Computed values

A Si dangling bond (backed by three Si, a centre of the Pb family) near the interface of SiO2 on Si(111) (model 2) (1.6 Å into the Si from interface 1) was studied in TASK (remark: one site in one model; the same calculation in HSE06 failed its lab check), where its Et − Ev (0/-1), Si equals 0.63 eV.